formula	symmetry	system	method	result	measured
ZnPS3	C2/m, #12	-	GLLB-SC	hole effective mass m_h* harmonically averaged over directions 0.715 m_e	-
WMoSi4	C2/m, #12	(100) surface, 11.8 Å thick film	DFT (PBEsol)	electronic density of states near the Fermi level (within about 0.2 eV) 0.431 states/eV per atom	-
In3Al2N5	Cm, #8	-	HSE06@PBE	calculated VBM–CBM gap 1.74 eV	Al0.40In0.60N (alloy, P63mc): optical gap = 2.3 eV (film, 298 K, apparent gap, high residual carrier concentration, optical transmittance)
GaAl3N4	P-43m, #215	carbon on the nitrogen site, site fraction 1/16	revTPSS	net spin magnetic moment per cell 1 μ_B; highest spin moment of any atom 0.257 μ_B	-